Simulation summary

TaTiW2 in P2/m | PBEsol+DMFT | largest screened d-shell local moment in the paramagnetic phase 0.216 Bohr magnetons | largest instantaneous d-shell magnetic moment 1.605 Bohr magnetons | ratio of the quasiparticle effective mass to the band mass 1.091
TiWAl intermetallic in I4mm | PBEsol+DMFT | largest screened d-shell local moment in the paramagnetic phase 0.158 Bohr magnetons | largest instantaneous d-shell magnetic moment 1.595 Bohr magnetons | ratio of the quasiparticle effective mass to the band mass 1.076
Nb<sub>3</sub>AlC<sub>2</sub> (niobium aluminum carbide) in P6<sub>3</sub>/mmc | PBEsol+DMFT | largest screened d-shell local moment in the paramagnetic phase 0.055 Bohr magnetons | largest instantaneous d-shell magnetic moment 1.695 Bohr magnetons | ratio of the quasiparticle effective mass to the band mass 1.067
Nb in Fddd, -0.75% biaxial strain parallel to (010) | PBEsol+DMFT | largest screened d-shell local moment in the paramagnetic phase 0.076 Bohr magnetons | largest instantaneous d-shell magnetic moment 1.733 Bohr magnetons | ratio of the quasiparticle effective mass to the band mass 1.110